formula, space group, case, method, result
ordered Mg0.25Zn0.75Se0.75Te0.25 (11-20) surface, P3m1, 4.1-Å-thick slab, HISS, electron affinity χ 2.84 eV
Ba8Bi5Se, I-4, "neutral interstitial Ba, 28-atom supercell, elemental reference states", MACE-MPA-0 (machine-learned potential), defect formation enthalpy ΔH_f 0.46 eV
ordered SnSi2.5Ge0.5C3, Cm, -, r2SCAN meta-GGA, DOS within ~0.4 eV of E_F 0.090 states/eV per atom
AgCu, P4mm, -, r²SCAN+SOC, DOS within ~0.4 eV of E_F 0.274 states/eV per atom